At the DFT (r2SCAN) level, ThFe2GeC (P4mm) shows a site magnetic moment (max.) of 2.43 μB, a magnetic polarization J of 0.00 T, a magnitude of the spin polarization at the Fermi level of 0.00 % and a FM stabilisation energy against the most favourable competing order of -181 meV per magnetic atom.

According to DFT (r2SCAN), CuGa3O6 (P-31m) has a site magnetic moment (max.) of 0.96 μB, a magnetic polarization J of 0.00 T and a FM stabilisation energy against the most favourable competing order of -6 meV per magnetic atom.

At the DFT (r2SCAN) level, MnCoGe2 (#191) shows a site magnetic moment (max.) of 2.34 μB, a magnetic polarization J of 0.00 T, a magnitude of the spin polarization at the Fermi level of 0.00 % and a FM stabilisation energy against the most favourable competing order of -14 meV per magnetic atom.

According to r2SCAN+rVV10, GaNbWS5 (#143) (remark: the magnetic order is undecided) has a site magnetic moment (max.) of 0.13 μB, a magnetic polarization J of 0.00 T, a magnitude of the spin polarization at the Fermi level of 2 % and a FM stabilisation energy against the most favourable competing order of 0.0 meV per magnetic atom.

At the r2SCAN+U level, BaCr2RuO6 (#12) (remark: the magnetic order is undecided) shows a site magnetic moment (max.) of 2.41 μB, a magnetic polarization J of 0.40 T, a magnitude of the spin polarization at the Fermi level of 100 % and a FM stabilisation energy against the most favourable competing order of -28 meV per magnetic atom.

At the r2SCAN+rVV10 level, Mn2VS4 (C2/m) (remark: the magnetic order is undecided) shows a site magnetic moment (max.) of 4.12 μB, a magnetic polarization J of 0.31 T, a magnitude of the spin polarization at the Fermi level of 2 % and a FM stabilisation energy against the most favourable competing order of -38 meV per magnetic atom.

At the DFT (r2SCAN) level, EuHfF7 (P21) (remark: the magnetic order is undecided) shows a site magnetic moment (max.) of 5.88 μB, a magnetic polarization J of 0.49 T and a FM stabilisation energy against the most favourable competing order of 0.0 meV per magnetic atom.

According to r2SCAN+rVV10, Cu3AgPO2 (#1) has a site magnetic moment (max.) of 0.72 μB, a magnetic polarization J of 0.00 T, a magnitude of the spin polarization at the Fermi level of 0.00 % and a FM stabilisation energy against the most favourable competing order of -6 meV per magnetic atom.